## InGaZnO4 [P2/m], Ir-on-Ga substitution, cation-ordered structure, total magnetic moment 0 μB for q = +2 and 1 μB for q = +1
HSE06 results
remark: such energies were too low in their lab check
photon energy of vertical emission on electron capture at charge +2, if radiative: 0.41 eV
vertical absorption energy for exciting an electron from the defect at charge +1 to the conduction band: 2.83 eV
vertical optical emission energy, defect to valence band, charge +1 before capture: 0.19 eV
vertical optical transition energy for hole ionization at q = +2: 2.61 eV

## gaseous CH2tBu, name: neopentyl radical
B2GP-PLYP-D3(BJ)//ωB97X-D3(BJ) results
adiabatic electron affinity: 0.03 eV